Computed values

Zn3Pb2SiCl18, ultrathin sheet
functional: HSE06@PBE
E_vac − E_VBM: 8.74 eV